Computed values

r²SCAN+rVV10 with HSE06 band edges predicts that Co on Bi's site in rhombohedral Bi2Se3 (space group R-3m) (remark: this method missed its lab check) has a highest stable charge of 0.00 e and a lowest stable charge of -1 e.

LAK on r²SCAN geometries gives the nearest metal to an H on metal at interstitial H (charge -1) in amorphous In-Ga oxide (In:Ga = 2:1) (remark: such values missed their lab check, which had only other elements; a learned potential made the glass; some sites include a lasting rearrangement of the glass; most sites probably have a lower form) a size of the quadrupole coupling C_Q of ¹¹⁵In (mean over the 3 sites where it's bonded to 6 O and 1 H) of 275 MHz.

r²SCAN molecular dynamics gives the recoil ejection of H from the surface of p(2×2)-reconstructed Si(100) slab (initially adsorbate-free, tilted dimers) with HCl added at an areal density of 5.1 nm⁻² (kick along the outward normal to the H atom, which has 1 H-Si bond to the surface and lies 0.81 Å below the highest atom, 1.18 nm² cell at 0 K, one trajectory after a recoil of 3.906 eV) a force pulling the H back (at 2.05 fs) of 2.79 eV/Å, a force pulling the H back (at 4.59 fs) of 2.75 eV/Å, a force pulling the H back (at 8.18 fs) of 1.22 eV/Å, a force pulling the H back (at 14.9 fs) of 0.54 eV/Å, a force pulling the H back (at 49.8 fs) of -0.08 eV/Å and a force pulling the H back (at 73.58 fs) of -0.12 eV/Å.

HSE06 predicts that O_C–Ti_Si in 4H-SiC (4H polytype, charge -1, spin 1/2, on the hexagonal site of C and the quasi-cubic site of Si, about Cs symmetry, nucleus: Si with 3 C at 1.88 to 1.93 Å and 1 Ti at 2.61 Å, 2.61 Å from the atom with the most spin) (remark: the isotropic part lacks core polarization) has an isotropic ²⁹Si hyperfine coupling a of 74.5 MHz and an axial ²⁹Si hyperfine coupling b (A∥ = a + 2b) of 4.92 MHz.

r²SCAN gives an O atom (bonded to 3 Ga; 3.73 Å from the defect) at an O vacancy holding one H (charge -1; as H on metal; the missing O was bonded to 1 In, 1 Ga and 1 Zn; nearest metals Zn at 2.2 Å, Ga at 2.2 Å, In at 2.5 Å, Ga at 2.8 Å and Zn at 3.1 Å) in amorphous In-Ga-Zn oxide (In:Ga:Zn = 1:4:1) (remark: such values missed their lab check; a learned potential made the glass; it may ionize in a larger cell; metals trap two of the electrons, and in HSE06 such forms are almost never as stable as charge +1) a quadrupole coupling C_Q of ¹⁷O of 4.27 MHz and a field-gradient asymmetry η of 0.63.

r²SCAN+rVV10 predicts that the etch step *Ga + *NH2 + HCl(g) → *Ga-Cl + NH3(g) (HCl turning NH2 into NH3) on GaN(10-10), with one NH2 on each top Ga and one H on each top N (0.99 nm² cell) has a Ga-Cl distance in the product between the atoms that were meant to bond of 3.80 Å.

HSE06-D3(BJ)//r²SCAN+rVV10 with a CCSD(T) cluster correction gives the etch step (*O)3Si(OH) + HF(g) + NH3(g) → (*O)2SiF(OH) + *OH + NH3(g) (HF breaking the Si-O back bond, with NH3 as the proton's relay) on a-SiO2 slab with a trimethylsilyloxy surface density of 2.1/nm² and a surface OH density of 2.1/nm² (at the Si that starts bonded to O at 1.60, O at 1.61, O at 1.62 and O at 1.65 Å, whose 1.61 Å bond breaks, 1.45 nm² cell) (remark: r2SCAN+rVV10 missed its lab check on barriers; a better way to the gas may need less; a lower path may exist; a proton is already shared or passed in the adsorbed state; one patch of a glass that a learned potential made; one site of one small amorphous model) an overall barrier (largest rise from any state to a later one, desorption included) of 2.06 eV.

rev-vdW-DF2 gives a single Ta adatom on monolayer h-BN under 3% of biaxial tension (remark: the same calculation in r2SCAN+rVV10 missed its lab check on metal adatoms) an adsorption energy from the free atom (negative if bound) of -0.933 eV.

r²SCAN gives vacancy-assisted zirconium migration in W (space group Pm-3n) (on W's site, paired with a vacancy of W) (remark: this method missed its lab check on differences between solutes) an activation energy of diffusion with equilibrium vacancies of 6.90 eV and an activation energy of diffusion at a fixed vacancy concentration of 3.14 eV.

ωB97M-V/SMD//B3LYP-D4 predicts that the aqueous cleavage of the Si-O bond of Si(OH)3-OC(O)CH3 (a cluster model of deposited SiO2) by water (3 further explicit waters, in pure water, associative path) (remark: this method missed its lab check) has an electronic energy of the reactant complex relative to the separated reactants of -42.5 kJ/mol, an electronic energy of the first transition state relative to the separated reactants (Si-O forms) of -21.5 kJ/mol, an electronic energy of the intermediate relative to the separated reactants (adduct) of -30.8 kJ/mol and an electronic energy of the product complex relative to the separated reactants of -62.7 kJ/mol.

HISS + one-dimensional multiphonon theory with HSE06 coupling predicts that interstitial F next to interstitial H in bixbyite In2O3 (space group Ia-3) (net spin 1 μB at charge +1 and 0 μB at charge 0) (remark: other routes probably dominate; such values missed their lab check badly, and real capture can be far faster) has a direct multiphonon capture cross-section at 300 K (electron capture at charge +1) of 3.7e-20 cm².

r²SCAN+rVV10 gives OH on Se's site in free-standing monolayer WSe2 (2H) under 2% biaxial compression (remark: such values missed their lab check) a transition level above valence band (+1/0) of 1.14 eV, a transition level below conduction band (+1/0) of 0.63 eV, a transition level relative to the vacuum level (+1/0) of -4.13 eV, a transition level above valence band (0/-1) of 1.70 eV, a transition level below conduction band (0/-1) of 0.07 eV and a transition level relative to the vacuum level (0/-1) of -3.57 eV.

HSE06 on r²SCAN geometries predicts that a Ga atom (with a share of the trapped electrons; neighbours O at 1.89 and 1.96 Å; H at 1.64 Å; nearest metal Ga at 2.49 Å; 1.23 Å from the defect) at an O vacancy holding one H (charge -1; as H on metal; the missing O was bonded to 2 Ga and 1 Zn; nearest metals Ga at 1.2 Å, Ga at 1.8 Å, Zn at 2.1 Å, Ga at 3.4 Å and Ga at 3.7 Å) in amorphous Ga-Zn oxide (Ga:Zn = 1:1) (remark: such values missed their lab check; a learned potential made the glass; metals trap two of the electrons) has a quadrupole coupling C_Q of ⁷¹Ga of 19.6 MHz and a field-gradient asymmetry η of 0.75.

r²SCAN gives hydrogen diffusion in the Al lattice (remark: this method missed its lab check) a migration barrier of the interstitial H of 0.21 eV.

r²SCAN+rVV10 predicts that the band of the W-F stretch of F bonded to Ru and W (2 modes per cell) at the reacting site after the step WF4* → WF3* + F* (earlier: WF6 dissociates at its bond to F, then the fragment gives F to the face) on uncovered (0001) face of ruthenium (1.0 nm² cell) (remark: such values missed their lab check in r2SCAN+rVV10; the product may have lower forms) has a harmonic wavenumber of the band's lowest mode of 507 cm-1 and a harmonic wavenumber of the band's highest mode of 523 cm-1.

HSE06 gives Y on Al's site next to Y on Al's site in wurtzite AlN (space group P63mc) (charge -1, spin 1/2, about Cs symmetry, nucleus: N with 4 Al at 1.87 to 1.94 Å, 3.64 Å from the atom with the most spin) a principal ¹⁴N hyperfine value (smallest in size) of 20.4 MHz, a principal ¹⁴N hyperfine value (middle in size) of 20.5 MHz, a principal ¹⁴N hyperfine value (largest in size) of 23.5 MHz and a core-polarization part of the isotropic ¹⁴N hyperfine coupling of -0.50 MHz.

RPBE//rev-vdW-DF2 gives the SiH3CH3* → CH3* + SiH3* step on Si-terminated tetragonal-phase WSi2(112) at a pre-coverage of 14.5 Si nm⁻² (1.24 nm² cell) (remark: not checked against measurements; the surface itself rearranges; the layer rearranges into a lower form than its reference; an adsorbed state may be short-lived; the search may have missed a lower arrangement of the layer) a reaction energy (each species adsorbed separately) of -1.29 eV.

r²SCAN on HSE06 geometries gives Sc_Hf–Sc_Hf in hafnium zirconium oxide HfZrO4 (space group Pc) (polar orthorhombic phase, Hf and Zr in alternate (001) planes, charge -1, spin 1/2, about C1 symmetry) (remark: this charge is never the stable one) a net spin on all the Hf atoms of 0.00 electrons, a net spin on all the O atoms of 1.04 electrons, a net spin on all the Sc atoms of -0.02 electrons and a net spin on all the Zr atoms of -0.02 electrons.

LAK on r²SCAN geometries predicts that an O atom (bonded to 1 In and 2 Ga; 2.92 Å from the defect) at an O vacancy (charge 0; the missing O was bonded to 1 In and 2 Ga; nearest metals Ga at 1.5 Å, Ga at 1.7 Å, In at 2.3 Å, In at 3.5 Å and In at 3.6 Å) in amorphous In-Ga oxide (In:Ga = 1:1) (remark: such values missed their lab check; a learned potential made the glass) has a quadrupole coupling C_Q of ¹⁷O of 4.01 MHz.

r²SCAN+rVV10 gives the reaction Ti(NMe2)4 → Ti(NMe2)3* + NMe2* (dissociative adsorption) on bare Ni(111) (0.83 nm² cell) (remark: crowded by its periodic images) a Ti-N distance at the transition state (a bond that the reaction breaks) of 2.95 Å and a lower bound on the transition state's imaginary frequency of 230 cm-1.

r²SCAN+rVV10 predicts that a C atom (in C2H6FSi; bonded to 3 H and Si) of reacted SiMe3F (split into C2H6FSi (on Mo) and CH3 (on Mo)) on uncovered (110) face of molybdenum (coverage 0.89 per nm²) (remark: other products may be lower) has a bond length C-H of 1.09 Å, a bond length C-Si of 1.88 Å and a height above the adsorbate-free surface's top heavy atom of 3.9 Å.

harmonic transition-state theory on RPBE//rev-vdW-DF2 gives the reaction CH3CH2CHC* → CH3CHCHC* + H* on Ir(100) a log10 of the forward rate constant in s⁻¹ (200 °C) of 5.8, a log10 of the forward rate constant in s⁻¹ (300 °C) of 7.0, a log10 of the forward rate constant in s⁻¹ (400 °C) of 7.8 and a log10 of the backward rate constant in s⁻¹ (300 °C, per site at unit coverages) of 5.2.

PBE0-D3(BJ)//ωB97X-D3(BJ) gives the gas-phase dissociation AsCl2(hmds) → AsCl(hmds) + Cl (hmds: bis(trimethylsilyl)amido) (remark: not checked against measurements) a bond dissociation energy at 0 K of 3.22 eV.

ωB97M-V/SMD//B3LYP-D4 predicts that the first transition state for acid hydrolysis with H3O⁺ of the Al-P bond between Al(OH)2(H2O) and PH2 in an AlP cluster model, in water (3 further explicit waters, etchant at 1 mol/L, hydrolysis; at this point: 2 H transfers) has a Al-P Wiberg bond order (bond to the leaving group) of 0.68, an intrinsic atomic orbital charge on the central Al of 1.43 e and an intrinsic atomic orbital charge on the leaving P of -0.12 e.

HSE06 gives Ge on C's site next to a vacancy of C in C (space group Fd-3m) (charge -1, spin 1/2, about C2h symmetry, nucleus: C with 3 C at 1.50 to 1.53 Å and 1 Ge at 2.02 Å, with the most spin, mean of 4 alike) a principal ¹³C hyperfine value (smallest in size) of 60.1 MHz, a principal ¹³C hyperfine value (middle in size) of 60.7 MHz, a principal ¹³C hyperfine value (largest in size) of 127 MHz and a core-polarization part of the isotropic ¹³C hyperfine coupling of -24.9 MHz.

r²SCAN gives Hf_Ga–Zn_Ga in β-Ga2O3 (space group C2/m) (charge 0, on the Ga site with 6 O at 1.94 to 2.07 Å, atom: O with 1 Ga at 1.83 Å, 1 Hf at 1.97 Å and 1 Zn at 2.09 Å, 2.0 Å from the defect) a Bader charge of O (ground state) of -1.29 e and a change in the Bader charge of O (from the perfect crystal) of 0.01 e.

harmonic transition-state theory on RPBE//rev-vdW-DF2 gives the reaction Hf(HN(CH3)2)(N(CH3)2)Cp(NH)* → Hf(N(CH3)2)Cp(NH)* + HN(CH3)2* on Hf/N-terminated HfN(100) a log10 of the forward rate constant in s⁻¹ (200 °C) of 13.0, a log10 of the forward rate constant in s⁻¹ (300 °C) of 13.1, a log10 of the forward rate constant in s⁻¹ (400 °C) of 13.1 and a log10 of the backward rate constant in s⁻¹ (300 °C, per site at unit coverages) of 0.3.

HSE06-D3(BJ)//r²SCAN+rVV10 predicts that the ligand transfer F* + Sn(acac)2 → acac* + SnF(acac), which hands acac to a top Sc atom (originally bonded to 5 F) on fivefold-coordinated site on ScF3(100) (1.62 nm² cell) (remark: r2SCAN+rVV10 missed its lab check on barriers; a higher saddle may lie on the way; a lower path may exist; the saddle covers only a later part of the step; the saddle covers only part of the step) has a reverse barrier (from the adsorbed products) of 0.32 eV.

PW6B95-D3(BJ)//ωB97X-D3(BJ) predicts that the product complex of the gas-phase ligand exchange InF3 + Ga(CH3)3 → In(CH3)F2 + Ga(CH3)2F (singlet) (remark: not checked against measurements) has an enthalpy at 298 K relative to the separated reactants of -277.9 kJ/mol.

HSE06 gives Pt_Si near the Si3N4/Si(001) interface (3.9 Å into the Si from interface 1) (remark: one site in one model) a transition level above valence band of Si (+1/0) of 0.02 eV and a transition level above valence band of Si (0/-1) of 0.91 eV.

r²SCAN predicts that an O atom (bonded to 2 In and 2 Zn; 3.53 Å from the defect) at an O vacancy holding one H (charge +1; as H on metal; the missing O was bonded to 4 In; nearest metals In at 2.0 Å, In at 2.3 Å, In at 2.5 Å, In at 2.9 Å and Zn at 3.4 Å) in amorphous In-Zn-O with In:Zn = 5:1 (remark: not checked against measurements; a learned potential made the glass; without the cell's charged background, about 0.2 eV higher per unit of positive charge; with the core hole its sign may differ) has an initial-state O 1s binding-energy shift (relative to its element's mean in the defect-free film) of -0.24 eV and an initial-state O 1s binding-energy shift (relative to the same atom without the defect) of -0.12 eV.

PBEsol gives wurtzite Al0.75Sc0.25N with Ca on 2.08% of the cation sites and O on 2.08% of the anion sites (stress-free, one quasi-random Al35Sc12CaN47O cell, lowest unconstrained path found for polarization reversal in 48 formula units) (remark: not checked against measurements) a switching barrier of 73.5 meV per formula unit.